1. monoclinic yttrium trinitrate (P2$_1$/c): r2SCAN+rVV10 hole DOS effective mass 11 m_e, effective DOS N$_v$ (T = 300 K) 9.6e+20 cm⁻³, energy offset between the first and second valence bands 0.00 eV
2. orthorhombic gallium oxide chloride (Pmmn): r2SCAN+rVV10 hole DOS effective mass 9.5 m_e, effective DOS N$_v$ (T = 300 K) 7.4e+20 cm⁻³, energy offset between the first and second valence bands 0.00 eV